Simulation summary

r2SCAN+rVV10 run on Bi5La4Sr (Immm, no. 71) finished: absorption of a small sphere in water (400 to 700 nm) = 12 μm²/μm³, absorption of a small sphere in water (700 to 1350 nm) = 8.1 μm²/μm³
r2SCAN run on Ba2BiO6Pu (C2/m, no. 12) finished: energy of formation = -2.7 eV/atom